Calculated properties

With r2SCAN+rVV10, we obtain for MeOH adsorbed on Ru(0001), with a full layer of H in fcc hollows (coverage 0.99 per nm², intact) a smallest interatomic distance between non-bonded adsorbate O and surface Ru atoms of 3.01 Å, a maximum change in C–O bond length upon adsorption of 0.004 Å, a maximum change in O–H bond length upon adsorption of 0.003 Å and a maximum change in C–H bond length upon adsorption of 0.001 Å.